DFT results

the RuWNb₂N₃ (100) surface in Imm2 (10.5 Å thick) was studied in DFT (PBEsol), where its mean nearest-neighbor separation equals 2.071 Å, its extent of the slab's atomic coordinates along the surface normal equals 8.979 Å and its shortest interatomic distance d_min equals 1.969 Å.
Within DFT (r2SCAN), the Ca₂PI (112̄0) surface in R3̄m (12.9 Å thick) is found to have a mean nearest-neighbor separation of 2.909 Å, an extent of the slab's atomic coordinates along the surface normal of 10.84 Å and a shortest interatomic distance d_min of 2.722 Å.